Simulation summary

1. TaS₅ in P2₁/m, no. 11: HSE06 + spin-orbit coupling intrinsic conductivity per unit relaxation time (σ/τ) at T = 300 K 160 ×10¹⁸ per Ω m s, intrinsic conductivity per unit relaxation time (σ/τ) at T = 600 K 160 ×10¹⁸ per Ω m s, intrinsic conductivity per unit relaxation time (σ/τ) at T = 900 K 160 ×10¹⁸ per Ω m s
2. Ca₄HoO(BO₃)₃ in Cm, no. 8: r2SCAN C46 5.5 GPa
3. Ru-1212 (Sr₂GdCu₂RuO₈) in P4/mbm, no. 127: r2SCAN root-mean-square displacement of ruthenium along the c axis at 298 K 0.055 Å, √⟨u_⊥c²⟩ of Ru at 298 K 0.054 Å, root-mean-square displacement of oxygen along the c axis at 298 K 0.098 Å, √⟨u_⊥c²⟩ of O at 298 K 0.084 Å
4. Ti3Ni4Sb4 in I-42m, at 600 K: r2SCAN ω at 50% κph accumulation (100 nm grains) 68 1/cm, ω at 90% κph accumulation (100 nm grains) 142 1/cm